First-principles data

## Ru(acac)2(CO)2 adsorbed on Ru(0001) precovered with 7.5 O per nm², 1.59 nm² cell, acac: acetylacetonate
r2SCAN+rVV10//rev-vdW-DF2 results
remark: the same calculation in rev-vdW-DF2 missed its lab check on clean surfaces
ΔE$_{ads}$ (negative for stable adsorption): -2.68 eV
shift in adsorption energy vs. the clean surface (positive if weaker): 1.02 eV

## vacuum-separated HfO$_2$ (001) slab containing 6 cation planes and constructed from the antipolar orthorhombic structure (space group Pbca), indexed on a 10.0 × 5.2 × 5.0 Å cell, bare, doped with 1 La for Hf and 1 interstitial H per 52 Å² cell, dopants in the second cation layer
one-shot HSE06 on r2SCAN+rVV10 orbitals and geometries results
remark: the same calculation in r2SCAN+rVV10 missed its lab check; includes a move of the H to the surface; includes a rearrangement of a face with the dopants in the middle
ΔE$_{seg}$ referenced to the film's central layers (negative if exothermic): -1.047 eV per La

## (101) surface of α-cristobalite SiO$_2$ with 4.9 Q³ silanols per nm², reaction Zn-O-H* + AlMe3 → Zn-O-AlMe2* + CH4 (next cycle's ligand exchange; following O-H* + ZnMe2 → O-ZnMe* + CH4 and then O-ZnMe* + H2O → O-Zn(OH)* + CH4; the grafted Zn is bonded to one O and one OH of the surface), 1.63 nm² cell
r2SCAN+rVV10 results
remark: not checked against measurements; includes a rearrangement after desorption
energy cost of releasing the product molecule from the surface into the gas phase: -0.10 eV

## ZnGaInO$_4$ in #10, aluminum dopant on a zinc site paired with an indium vacancy, with its cations ordered, on the In site with 6 O neighbours at a mean 2.19 Å, net spin 1 μB at charge -1 and 0 μB at charge -2
HISS results
remark: this method missed its lab check
(-2/-1) thermodynamic transition level above the valence band edge: 1.87 eV
(-2/-1) thermodynamic transition level below the conduction band edge: 2.17 eV

## the reaction SiF2CH3* → CH3* + SiF2* on Mo/Si-terminated tetragonal MoSi2(110)
harmonic transition-state theory on RPBE//rev-vdW-DF2 results
log₁₀ of the forward rate constant k$_f$ (s⁻¹) at 200 °C: 1.3
log₁₀ of the forward rate constant k$_f$ (s⁻¹) at 300 °C: 3.2
log₁₀ of the forward rate constant k$_f$ (s⁻¹) at 400 °C: 4.5
log₁₀(k_−1/s⁻¹), reverse step, per site with θ = 1 for each reacting adsorbate, T = 300 °C: 9.1

## amorphous indium gallium zinc oxide with an atomic ratio of In:Ga:Zn = 1:4:1, Ga atom (bonded to 4 O; 3.30 Å from the defect) at an O vacancy holding one H (charge -1; as H on metal; the missing O was bonded to 3 Ga; nearest metals Ga at 1.5 Å, Ga at 2.1 Å, Ga at 2.4 Å, Ga at 3.7 Å and Ga at 3.8 Å)
r²SCAN results
remark: not checked against measurements; a learned potential made the glass; metals trap two of the electrons, and in HSE06 such forms are almost never as stable as charge +1; without the cell's charged background, about 0.2 eV higher per unit of positive charge; with the core hole its sign may differ
initial-state contribution to the Ga 1s binding energy shift from the average over Ga atoms in the defect-free film: -0.20 eV
initial-state Ga 1s core-level binding energy shift relative to the same atom in the defect-free structure: 0.11 eV

## Si substituting for S in free-standing monolayer 1T-ZrS$_2$
r2SCAN+rVV10 with spin–orbit coupling results
remark: a shallow level, mostly set by the cell's size; depends on the cell's size; such values missed their lab check
(+1/+2) thermodynamic transition level above the valence band edge: 1.00 eV
(+1/+2) thermodynamic transition level below the conduction band edge: 0.49 eV
vacuum-aligned ε(+2/+1): -5.76 eV

## amorphous indium gallium zinc oxide with an atomic ratio of In:Ga:Zn = 2:3:1, O atom (bonded to 2 In and 1 Zn; 2.76 Å from the defect) at interstitial H (charge +1; as a hydroxyl; nearest metals Zn at 2.5 Å, Ga at 2.6 Å, In at 2.6 Å, In at 2.7 Å and In at 2.7 Å)
r²SCAN results
remark: such values missed their lab check; a learned potential made the glass
oxygen-17 quadrupolar coupling C_Q: 5.32 MHz
asymmetry η$_Q$ of the quadrupole coupling tensor: 0.48